Calculated properties

cubic HfNi₄Zn [F-43m] was studied in DFT (r2SCAN), where its density of states N(E) averaged over approximately EF ± 0.2 eV equals 0.659 states/eV per atom.